crystal; space group; case; method; remark; energy relative to the P2/m order with 46% unlike pairs [meV/atom]
HfSnK₂Se₄; Imma; -; rSCAN; doubtful: it includes the strain energy of another functional's geometry; 16.92
Sr2HfZrP4; Cmmm; P2/m order with 62% unlike pairs; GAM; doubtful: it includes the strain energy of another functional's geometry; 349.1
Sc4PAsBi2; Cmmm; P2/m order with 62% unlike pairs; LDA; doubtful: it includes the strain energy of another functional's geometry; 119.3
InLuSr₂Te₄; Imma; C2/m order with 46% unlike pairs; r²SCAN; -; 4.016